Calculated properties

compound  symmetry  case  theory  result
Cd₄MgSe₂Te₃  I-4m2, No. 119  -  SevenNet-0 (machine-learned potential)  elastic constant C44 15.54 GPa; Poisson's ratio (Hill average) 0.365; longitudinal speed of sound in a polycrystal 3.162 km/s; transverse speed of sound in a polycrystal 1.456 km/s; elastic Debye temperature 152.2 K
Ga₃Ru₂  I4/mmm, No. 139  -  r2SCAN+SOC  volume 14 Å³ per atom
CdZnAg₂Au₄  I4/mmm, No. 139  uniaxial strain ε = +2% along [110]  SCAN+rVV10  density of states within about 0.2 eV of the Fermi level 0.279 states/eV per atom
Zn₂InZr  P4/mmm, No. 123  -  DFT-PBEsol  lowest optical phonon at the zone centre (negative if imaginary) 107.4 cm⁻¹; resistivity from phonons at 300 K (in the basal plane) 15.12 μΩ cm; resistivity from phonons at 300 K (along c) 13.79 μΩ cm; electron-phonon coupling constant λ 0.242; electrons' mean free path at 300 K 12.85 nm